Computed values

ordered HgSe0.5Te0.5 in No. 31, (100)-oriented surface, 9.0 Å slab | PBEsol | CBM depth below vacuum 4.5 eV
ZrTiSn in I4/mmm, (100) surface, 4.0 Å film | HSE06 (remark: doubtful) | E_vac − E_F 3.8 eV
ZrAuGa2 in No. 123, neutral vacant Au site, 32-atom supercell | PBEsol | density of states N(E) averaged over approximately E_F ± 0.4 eV 0.416 states/eV per atom
Cs2SiH2F4 in No. 12, (010)-oriented surface, 11.8 Å slab | r2SCAN | ionization potential (IP) 5.8 eV
YScSe2 in No. 164 | HISS | density of states N(E) averaged over approximately E_F ± 0.2 eV 0.438 states/eV per atom | mean carrier speed at the Fermi energy 5.090 10⁵ m/s
SnSi5C2Ge4 in P1, neutral Si vacancy (site 3 of 5), 24-atom cell | HISS | density of states N(E) averaged over approximately E_F ± 0.4 eV 0.106 states/eV per atom
AgNiPd3Sn in R3m | GAM | enthalpy of formation -0.1 eV per atom
WRh2Co in No. 40 | PBEsol | density of states N(E) averaged over approximately E_F ± 0.2 eV 0.700 states/eV per atom | spin polarization around the Fermi energy -0.58 % | G_VRH 148.8 GPa | Hill Young's modulus E_H 383.6 GPa | largest on-site spin moment 0.635 μB | ν_H 0.289
MgAgSn in No. 139 | HISS | density of states N(E) averaged over approximately E_F ± 0.4 eV 0.310 states/eV per atom
Ti2InN in P63/mmc, (11-20) surface, 4.6 Å film | PBEsol | E_vac − E_F 3.8 eV
Sr2SbSnAs in No. 2 | r2SCAN | unit-cell parameter a 4.518 Å | unit-cell parameter b 7.123 Å | c lattice constant 11.28 Å
Be2Hf in No. 191, Li dopant on a Be site, 1 of 24 replaced | PET-MAD-S 1.6 (machine-learned potential) | substitutional energy 1.6 eV
ordered Zr0.4Ti0.6C in No. 71, (001)-oriented surface, 7.9 Å slab | PBEsol | density of states N(E) averaged over approximately E_F ± 0.2 eV 0.353 states/eV per atom
W2Mo2Co in No. 8, (010)-oriented surface, 9.4 Å slab | r2SCAN | net spin moment 0.3 μB/atom
Na2MnSiO4 in Pc, neutral Mn interstitial, 32-atom cell | DD-r2SCANH (remark: doubtful) | calculated largest eigenvalue gap in the neighborhood of the Fermi level 2.090 eV
YSc2In3N6 in P4/mmm, neutral Sc vacancy, 48-atom cell, from the pure elements | r2SCAN+rVV10 | formation enthalpy 9.1 eV
Y5HfP6 in C2/m, (010) surface, 17.6 Å film | r2SCAN | density of states N(E) averaged over approximately E_F ± 0.2 eV 0.178 states/eV per atom
V4MoPt5 in P4/mmm, (110) surface, 5.7 Å film | HSE06 | calculated energy gap 0.0 eV
BaAg2Al in No. 194, In dopant on an Ag site, 1 of 16 replaced | HSE06 | density of states N(E) averaged over approximately E_F ± 0.4 eV 0.465 states/eV per atom
LaZr2CrN4 in No. 11, O dopant on a N site (next to 1 Cr), 1 of 16 replaced | PBEsol | density of states N(E) averaged over approximately E_F ± 0.4 eV 0.475 states/eV per atom
FeAlGe in No. 107, Sb dopant on a Ge site, 1 of 9 replaced | r2SCAN | unit-cell parameter a 3.196 Å | c lattice constant 7.853 Å | average distance from the dopant site to its 10 nearest neighbors 2.666 Å | volume change per atom 2.984 %
PdNi6 in No. 166 | MEAM (force field) | G_VRH 81.80 GPa | Hill Young's modulus E_H 214.3 GPa | C11 325.7 GPa | C12 135.0 GPa | C13 109.1 GPa | C33 330.8 GPa
Mo2Ta3NbAl2C6 in Pm | PBEsol | enthalpy of formation -0.2 eV per atom
Ag2CdGeS4 in Pmn21, Re substituting for Ge, 1 in 4 | HSE06 | calculated HOMO-LUMO energy gap ΔE_HL 0.870 eV | net μ_spin per cell 1 μB | largest on-site spin moment 0.548 μB
Nb3Ru in No. 63 | PBEsol | enthalpy of formation -0.2 eV per atom
Y2Ni2Ga in No. 71 | PBEsol | enthalpy of formation -0.6 eV per atom
LiSr4B3N6 in No. 229, neutral vacant Sr site, 28-atom supercell | r2SCAN | net μ_spin per cell 1.926 μB | largest on-site spin moment 0.111 μB
hexagonal ZrO, P dopant on an O site, 1 of 18 replaced | HSE12 | density of states N(E) averaged over approximately E_F ± 0.4 eV 0.066 states/eV per atom
Cd4ZnHgS6 in Cm | PET-OMAD-S (machine-learned potential) | G_VRH 19.04 GPa | Hill Young's modulus E_H 51.83 GPa | highest Γ-point phonon frequency of the simulation cell 300.9 1/cm | alloy formation enthalpy from the Imm2 parent compounds Cd2HgS3 and Cd2ZnS3 2.18 meV atom⁻¹ | ν_H 0.361 | polycrystalline longitudinal sound velocity 4.070 km/s
Co2Pt in No. 139, (110)-oriented surface, 7.4 Å slab | PBEsol | density of states N(E) averaged over approximately E_F ± 0.2 eV 1.137 states/eV per atom | spin polarization around the Fermi energy -61.42 % | largest on-site spin moment 1.940 μB
TiPdZnAl in F-43m | HSE06 (remark: doubtful: it includes the strain energy of another functional's geometry) | enthalpy of formation -0.6 eV per atom
Sc2RuIn in No. 123 | PBEsol | enthalpy of formation -0.6 eV per atom